DFT results

[r2SCAN on r2SCAN+rVV10 geometries] bare Rh(111), surface Rh atom (bonded to 9 Rh, and to W of the adsorbate; 0.2 Å above the adsorbate-free surface's top heavy atom) beside the adsorbed product of the step WF6 → WF5* + F*, coverage 1.01 per nm² (remark: the product may have lower forms): ground-state q_Bader(Rh) = -0.32 e, Bader charge of Rh with the core hole (hole charge included) = -0.41 e